Relaxed structures from a DFT study of O on Se's site in free-standing monolayer 1T-SnSe2

They can include metastable forms and reference structures, such as a clean host or a free molecule. Learned potentials proposed many of the starting structures, and made any amorphous part.

A slab (OSe71Sn36, charge +1, net moment 1 μB), relaxed in HSE06:
108
Lattice="22.9362 0 0 -11.4681 19.8634 0 0 0 19" pbc="T T F"
Se 1.972 1.068 7.757
Se 20.959 1.068 7.763
Se -0.002 4.489 7.762
Se 3.827 4.419 7.912
Se 19.107 4.418 7.919
Se 11.466 17.649 7.913
Se 5.777 1.099 7.966
Se 17.159 1.099 7.977
Se 7.66 4.415 8.027
Se 15.277 4.415 8.034
Se 5.741 7.739 8.031
Se 17.195 7.737 8.035
Se -1.929 7.765 7.977
Se 1.927 7.766 7.975
Se 9.548 14.333 8.032
Se 13.386 14.332 8.029
Se -7.62 17.621 7.967
Se 7.618 17.622 7.976
Se 9.573 1.104 8.077
Se 13.366 1.104 8.082
Se 11.469 4.41 8.074
Se 9.561 7.728 8.06
Se 13.376 7.727 8.062
Se -3.83 11.047 8.083
Se 3.829 11.049 8.086
Se 7.64 11.039 8.077
Se 11.468 11.03 8.06
Se 15.295 11.037 8.075
Se 0 11.056 8.079
Se -5.726 14.332 8.078
Se -1.911 14.345 8.114
Se 1.912 14.346 8.118
Se 5.726 14.333 8.086
Se -3.804 17.645 8.069
Se 3.805 17.646 8.078
Se 0.001 17.656 8.113
Sn -0.001 0.16 9.323
Sn -1.772 3.231 9.329
Sn 1.772 3.231 9.323
Sn 3.819 0.002 9.444
Sn 19.116 0.002 9.455
Sn 5.683 3.312 9.513
Sn 17.253 3.312 9.523
Sn -3.798 6.577 9.523
Sn 0 6.619 9.454
Sn 3.797 6.577 9.519
Sn -9.583 16.597 9.515
Sn 9.583 16.597 9.52
Sn 7.64 0 9.61
Sn 15.295 0 9.62
Sn 9.543 3.313 9.635
Sn 13.392 3.313 9.64
Sn 7.637 6.617 9.595
Sn 11.468 6.623 9.628
Sn 15.299 6.617 9.601
Sn -1.909 9.928 9.621
Sn 1.908 9.928 9.622
Sn 5.729 9.919 9.642
Sn 9.558 9.931 9.628
Sn 13.378 9.931 9.629
Sn 17.206 9.92 9.642
Sn 7.654 13.253 9.643
Sn 11.468 13.252 9.597
Sn 15.282 13.253 9.637
Sn -5.737 16.558 9.611
Sn 5.736 16.558 9.622
Sn 11.468 -0.002 9.675
Sn -3.821 13.244 9.676
Sn 0 13.243 9.679
Sn 3.82 13.244 9.682
Sn -1.911 16.553 9.673
Sn 1.91 16.553 9.678
O 0 2.208 10.029
Se 3.651 2.203 10.99
Se 19.286 2.203 10.999
Se -1.822 5.37 10.999
Se 1.823 5.369 10.995
Se -9.639 18.912 10.991
Se 9.641 18.911 10.996
Se 7.563 2.218 11.148
Se 5.687 5.489 11.117
Se 17.249 5.49 11.125
Se 0 8.755 11.136
Se -7.696 15.516 11.15
Se 11.469 15.505 11.119
Se -5.799 18.798 11.125
Se 5.797 18.797 11.136
Se 11.466 2.217 11.209
Se 15.371 2.219 11.156
Se 9.538 5.519 11.184
Se 13.396 5.52 11.188
Se -3.793 8.753 11.157
Se 3.792 8.751 11.156
Se 7.639 8.81 11.187
Se 11.468 8.828 11.194
Se 15.297 8.812 11.189
Se -5.744 12.136 11.211
Se -1.912 12.113 11.224
Se 1.91 12.112 11.226
Se 5.743 12.133 11.215
Se 9.569 12.153 11.187
Se 13.368 12.154 11.186
Se -3.848 15.466 11.218
Se -0.002 15.451 11.243
Se 3.845 15.465 11.226
Se 7.697 15.514 11.157
Se -1.938 18.774 11.217
Se 1.933 18.774 11.223
